{"compound": "*TaF2 + *H → *TaF + *HF step over N-terminated ε-phase TaN(10-11)", "method": "harmonic transition-state theory on optB88-vdW//rev-vdW-DF2", "remark": "the same calculation in rev-vdW-DF2 missed its lab check on barriers; freeing the products takes more than this barrier; only an estimate, as no saddle converged; a reactant or product has no intact minimum", "log10 of the forward rate constant in s⁻¹ (200 °C, per site at unit coverages)": -17.2, "log10 of the forward rate constant in s⁻¹ (300 °C, per site at unit coverages)": -11.8, "log10 of the forward rate constant in s⁻¹ (400 °C, per site at unit coverages)": -7.9}
{"compound": "ring-opening reaction of cyclo[C(CH3)(O)CHCHCHCH]* to adsorbed CH3C(O)CHCHCHCH over Ru(0001)", "method": "harmonic transition-state theory on rev-vdW-DF2", "remark": "this method missed its lab check on barriers", "log10 of the forward rate constant in s⁻¹ (200 °C)": 6.8, "log10 of the forward rate constant in s⁻¹ (300 °C)": 7.9, "log10 of the forward rate constant in s⁻¹ (400 °C)": 8.7, "log10 of the backward rate constant in s⁻¹ (300 °C)": 2.0}
{"compound": "reaction Ir(EtCp)(cod)* → Ir(cyclo[CCH2CH2CHCHCH2CH2CH])(EtCp)* + H* on Ir(111) precovered with 1.2 (EtCp) per nm²", "system": "1.61 nm² cell, cod: 1,5-cyclooctadiene", "method": "harmonic transition-state theory on rev-vdW-DF2", "remark": "this method missed its lab check on clean surfaces' barriers; may be too fast, as any rise to the separated fragments isn't counted", "log10 of the forward rate constant in s⁻¹ (200 °C)": 6.9, "log10 of the forward rate constant in s⁻¹ (300 °C)": 7.9, "log10 of the forward rate constant in s⁻¹ (400 °C)": 8.7}
{"compound": "the reaction AlH(CH3CH(CH3)O)* → AlH* + CH3CH(CH3)O* on Al-terminated γ-TiAl(110)", "method": "harmonic transition-state theory on r2SCAN+rVV10//rev-vdW-DF2", "remark": "the same calculation in rev-vdW-DF2 missed its lab check on barriers; the slab's lower magnetic state isn't used", "log10 of the forward rate constant in s⁻¹ (200 °C)": 5.8, "log10 of the forward rate constant in s⁻¹ (300 °C)": 6.9, "log10 of the forward rate constant in s⁻¹ (400 °C)": 7.7, "log10 of the backward rate constant in s⁻¹ (300 °C, per site at unit coverages)": 8.6}
{"compound": "the reaction SiH4* + I* → SiH3* + HI* on Si-terminated TaSi2(10-12)", "method": "harmonic transition-state theory on RPBE//rev-vdW-DF2", "remark": "the surface itself rearranges; the barrier may be far too high, as the path may not begin at the reactant's lowest pose", "log10 of the forward rate constant in s⁻¹ (200 °C, per site at unit coverages)": 0.1, "log10 of the forward rate constant in s⁻¹ (300 °C, per site at unit coverages)": 2.6, "log10 of the forward rate constant in s⁻¹ (400 °C, per site at unit coverages)": 4.3}
{"compound": "reaction SiF2CH3* → CH3* + SiF2* on Si-terminated PtSi(011) (axes b < a < c)", "method": "harmonic transition-state theory on RPBE//rev-vdW-DF2", "log10 of the forward rate constant in s⁻¹ (200 °C)": -3.4, "log10 of the forward rate constant in s⁻¹ (300 °C)": -0.7, "log10 of the forward rate constant in s⁻¹ (400 °C)": 1.3, "log10 of the backward rate constant in s⁻¹ (300 °C, per site at unit coverages)": -1.6}
{"compound": "surface reaction Al(CH3CH(CH3)O)(C2H5)(ads) → Al(C2H5)(ads) + CH3CH(CH3)O(ads) on the Al termination of Al3Ti(110)", "method": "harmonic transition-state theory on r2SCAN+rVV10//rev-vdW-DF2", "remark": "the same calculation in rev-vdW-DF2 missed its lab check on barriers; the saddle has no imaginary mode on a rigid slab", "log10 of the forward rate constant in s⁻¹ (200 °C)": 6.6, "log10 of the forward rate constant in s⁻¹ (300 °C)": 7.6, "log10 of the forward rate constant in s⁻¹ (400 °C)": 8.3, "log10 of the backward rate constant in s⁻¹ (300 °C, per site at unit coverages)": 10.3}
{"compound": "reaction RhO(Cp)* → Rh(Cp)* + O* on Rh(211)", "method": "harmonic transition-state theory on r2SCAN+rVV10//rev-vdW-DF2", "remark": "the same calculation in rev-vdW-DF2 missed its lab check on barriers; a bond is so stretched that an adsorbate may be little more than its pieces; the barrier may be far too high, as the path may not begin at the reactant's lowest pose; the slab's lower magnetic state isn't used", "log10 of the forward rate constant in s⁻¹ (200 °C)": 6.6, "log10 of the forward rate constant in s⁻¹ (300 °C)": 7.8, "log10 of the forward rate constant in s⁻¹ (400 °C)": 8.6}
{"compound": "reaction Al(Me-amd)I2* → AlI2* + Me-amd* on Al-terminated θ-CuAl2(001)", "system": "Me-amd: N,N'-dimethylacetamidinate", "method": "harmonic transition-state theory on rev-vdW-DF2", "remark": "this method missed its lab check on barriers; only an estimate, as no saddle converged", "log10 of the forward rate constant in s⁻¹ (200 °C)": 9.2, "log10 of the forward rate constant in s⁻¹ (300 °C)": 10.1, "log10 of the forward rate constant in s⁻¹ (400 °C)": 10.7, "log10 of the backward rate constant in s⁻¹ (300 °C, per site at unit coverages)": 8.6, "log10 of the reaction probability per collision from the gas (300 °C)": 0.0}
{"compound": "reaction Mo((CH3)3CN)2(NH)* → Mo((CH3)3CN)(NH)* + (CH3)3CN* on Mo/N-terminated β-Mo2N(001)", "method": "harmonic transition-state theory on r2SCAN+rVV10//rev-vdW-DF2", "remark": "the same calculation in rev-vdW-DF2 missed its lab check on barriers; the program warned about an electronic state", "log10 of the forward rate constant in s⁻¹ (200 °C)": 0.4, "log10 of the forward rate constant in s⁻¹ (300 °C)": 2.5, "log10 of the forward rate constant in s⁻¹ (400 °C)": 4.1, "log10 of the backward rate constant in s⁻¹ (300 °C, per site at unit coverages)": 2.4}
{"compound": "reaction AlCpCl2* → AlCl2* + (Cp)* on Al-terminated RuAl(100)", "method": "harmonic transition-state theory on rev-vdW-DF2", "remark": "this method missed its lab check on barriers; the saddle has no imaginary mode on a rigid slab; close to its periodic image, so may depend on the cell's size; the saddle is mainly another motion than the bond's breaking", "log10 of the forward rate constant in s⁻¹ (200 °C)": 4.8, "log10 of the forward rate constant in s⁻¹ (300 °C)": 6.0, "log10 of the forward rate constant in s⁻¹ (400 °C)": 6.8, "log10 of the backward rate constant in s⁻¹ (300 °C, per site at unit coverages)": 8.4, "log10 of the reaction probability per collision from the gas (300 °C)": 0.0}
{"compound": "the reaction Si2H6* → SiH3SiH2* + H* on Mo(110) precovered with 8.9 Cl per nm²", "system": "1.12 nm² cell", "method": "harmonic transition-state theory on r2SCAN+rVV10//rev-vdW-DF2", "remark": "the same calculation in rev-vdW-DF2 missed its lab check on clean surfaces' barriers; an adsorbed state may be short-lived; the layer rearranges into a higher form than its reference, and a lower one may exist; the barrier may be far too high, as the top wasn't joined to the reactant; getting through the layer probably has a higher barrier; no saddle, as the path falls straight to the products", "log10 of the forward rate constant in s⁻¹ (200 °C)": 5.7, "log10 of the forward rate constant in s⁻¹ (300 °C)": 6.4, "log10 of the forward rate constant in s⁻¹ (400 °C)": 7.0}
{"compound": "the reaction cyclo[CH2CH2CHCHCH]* → CpH* + H* on Si-terminated Mo3Si(110)", "method": "harmonic transition-state theory on optB88-vdW//rev-vdW-DF2", "remark": "the same calculation in rev-vdW-DF2 missed its lab check on barriers", "log10 of the forward rate constant in s⁻¹ (200 °C)": 4.0, "log10 of the forward rate constant in s⁻¹ (300 °C)": 5.4, "log10 of the forward rate constant in s⁻¹ (400 °C)": 6.4, "log10 of the backward rate constant in s⁻¹ (300 °C, per site at unit coverages)": 8.9}
{"compound": "reaction Sc(Me-amd)(Cp)* → Sc(Cp)* + Me-amd* on Al/Sc-terminated Al3Sc(111)", "system": "Me-amd: N,N'-dimethylacetamidinate", "method": "harmonic transition-state theory on optB88-vdW//rev-vdW-DF2", "remark": "the same calculation in rev-vdW-DF2 missed its lab check on barriers; no saddle, and the path may rise further", "log10 of the forward rate constant in s⁻¹ (200 °C)": 5.0, "log10 of the forward rate constant in s⁻¹ (300 °C)": 6.2, "log10 of the forward rate constant in s⁻¹ (400 °C)": 7.0, "log10 of the backward rate constant in s⁻¹ (300 °C, per site at unit coverages)": 12.3}
{"compound": "BO* dissociation to B* and O* on δ-Ni2Si(100) with Ni termination (indexed with b < a < c)", "method": "harmonic transition-state theory on optB88-vdW//rev-vdW-DF2", "remark": "the same calculation in rev-vdW-DF2 missed its lab check on barriers", "log10 of the forward rate constant in s⁻¹ (200 °C)": -10.1, "log10 of the forward rate constant in s⁻¹ (300 °C)": -6.2, "log10 of the forward rate constant in s⁻¹ (400 °C)": -3.4, "log10 of the backward rate constant in s⁻¹ (300 °C, per site at unit coverages)": 6.7}
{"compound": "dissociation of CH3C(CH3)N* into CH3C(CH2)N* and H* on Si-terminated hexagonal MoSi2(10-11)", "method": "harmonic transition-state theory on rev-vdW-DF2", "remark": "this method missed its lab check on barriers", "log10 of the forward rate constant in s⁻¹ (200 °C)": 0.9, "log10 of the forward rate constant in s⁻¹ (300 °C)": 2.9, "log10 of the forward rate constant in s⁻¹ (400 °C)": 4.3, "log10 of the backward rate constant in s⁻¹ (300 °C, per site at unit coverages)": 3.9}
{"compound": "MoO(OH)* + H* → MoO* + H2O* on Si-terminated Mo5Si3(110)", "method": "harmonic transition-state theory on rev-vdW-DF2", "remark": "this method missed its lab check on barriers; the saddle is only one stage's, and another may be higher; a lower path, on which other bonds change too, may exist; DFT didn't follow the whole path", "log10 of the forward rate constant in s⁻¹ (200 °C, per site at unit coverages)": -7.1, "log10 of the forward rate constant in s⁻¹ (300 °C, per site at unit coverages)": -3.7, "log10 of the forward rate constant in s⁻¹ (400 °C, per site at unit coverages)": -1.3, "log10 of the backward rate constant in s⁻¹ (300 °C, per site at unit coverages)": 7.7}
{"compound": "AlI3* + NiCl2* → AlClI3* + NiCl* step on the (110) surface of NiAl with mixed Al/Ni termination", "method": "harmonic transition-state theory on rev-vdW-DF2", "remark": "this method missed its lab check on barriers; close to its periodic image, so may depend on the cell's size; only an estimate, as no saddle converged; further bonds break past the saddle", "log10 of the forward rate constant in s⁻¹ (200 °C, per site at unit coverages)": 8.5, "log10 of the forward rate constant in s⁻¹ (300 °C, per site at unit coverages)": 9.1, "log10 of the forward rate constant in s⁻¹ (400 °C, per site at unit coverages)": 9.5}
{"compound": "reaction SiClOC(CH3)(CHC(CH3)(O))* → SiOC(CH3)(CHC(CH3)(O))* + Cl* on Ni/Si-terminated NiSi(010) (axes b < a < c)", "method": "harmonic transition-state theory on RPBE//rev-vdW-DF2", "log10 of the forward rate constant in s⁻¹ (200 °C)": 5.8, "log10 of the forward rate constant in s⁻¹ (300 °C)": 7.1, "log10 of the forward rate constant in s⁻¹ (400 °C)": 8.0, "log10 of the backward rate constant in s⁻¹ (300 °C, per site at unit coverages)": 6.2}
{"compound": "the reaction Pt(CH3)(CO)* → Pt(CH3)* + CO* on Pt(111)", "method": "harmonic transition-state theory on optB88-vdW//rev-vdW-DF2", "remark": "the same calculation in rev-vdW-DF2 missed its lab check on barriers", "log10 of the forward rate constant in s⁻¹ (200 °C)": 9.4, "log10 of the forward rate constant in s⁻¹ (300 °C)": 10.1, "log10 of the forward rate constant in s⁻¹ (400 °C)": 10.5, "log10 of the backward rate constant in s⁻¹ (300 °C, per site at unit coverages)": 10.3}
{"compound": "surface reaction cyclo[CCCH2CHCHCHCHCH2](ads) → cyclo[CCCH2CHCHCHCHCH](ads) + H(ads) on IrAl(110) with mixed Al/Ir termination", "method": "harmonic transition-state theory on RPBE//rev-vdW-DF2", "log10 of the forward rate constant in s⁻¹ (200 °C)": -3.2, "log10 of the forward rate constant in s⁻¹ (300 °C)": -0.3, "log10 of the forward rate constant in s⁻¹ (400 °C)": 1.8, "log10 of the backward rate constant in s⁻¹ (300 °C, per site at unit coverages)": -0.8}
{"compound": "transfer of SiH2 from adsorbed cyclo[C(CH2CH3)(SiH2)CHCHCHCH] to the Si-terminated (111) face of NiSi2 to leave an adsorbed EtCp ligand", "method": "harmonic transition-state theory on optB88-vdW//rev-vdW-DF2", "remark": "the same calculation in rev-vdW-DF2 missed its lab check on barriers", "log10 of the forward rate constant in s⁻¹ (200 °C)": 2.2, "log10 of the forward rate constant in s⁻¹ (300 °C)": 4.1, "log10 of the forward rate constant in s⁻¹ (400 °C)": 5.4, "log10 of the backward rate constant in s⁻¹ (300 °C, per site at unit coverages)": 1.6}
{"compound": "decomposition of adsorbed (CH3)3CNH to adsorbed CH3C(CH3)NH and adsorbed CH3 on N/Ti-terminated TiN(100)", "method": "harmonic transition-state theory on RPBE//rev-vdW-DF2", "log10 of the forward rate constant in s⁻¹ (200 °C)": -3.9, "log10 of the forward rate constant in s⁻¹ (300 °C)": -0.9, "log10 of the forward rate constant in s⁻¹ (400 °C)": 1.2, "log10 of the backward rate constant in s⁻¹ (300 °C, per site at unit coverages)": 1.3}
{"compound": "SiHF2* → SiF2* + H* on the Si-terminated C54-TiSi2(111) surface", "method": "harmonic transition-state theory on optB88-vdW//rev-vdW-DF2", "remark": "the same calculation in rev-vdW-DF2 missed its lab check on barriers", "log10 of the forward rate constant in s⁻¹ (200 °C)": 9.5, "log10 of the forward rate constant in s⁻¹ (300 °C)": 10.0, "log10 of the forward rate constant in s⁻¹ (400 °C)": 10.3, "log10 of the backward rate constant in s⁻¹ (300 °C, per site at unit coverages)": 9.4}